First-principles data

Q: What does rev-vdW-DF2 give for high-temperature V3O5 (C2/c) (remark: not checked against measurements; open d shells are described poorly without a U)?
A: The harmonic enthalpy of formation at 298 K (from solid V and O2 gas at 1 bar) is -2.468 eV/atom.